| compound | case | theory | remark | Si–H distance for the scissile bond (attacked to departing atom) [angstrom] | Si–Br_mol distance at the attacked Si [angstrom] | d(Br_molecule–H_transferred) [angstrom] | r(H···H) between the transferring and leaving atoms [angstrom] |
|---|---|---|---|---|---|---|---|
| silicon-rich hydrogenated amorphous silicon nitride (SiN:H) with 13% H (modelled as Si52N56H16) | reaction Si-H + HBr → Si-Br + H2 of one molecule with one Si-H bond, at one 1.5 Å bond picked for a low transition state and for a low product, with the attacked Si bonded to 1 H, 2 N and 1 Si, and the leaving H to 1 Si, with the molecule beside it, before it reacts | r2SCAN+rVV10 | the glass is a bond-switching model | 1.54 | 3.76 | 1.52 | 1.15 |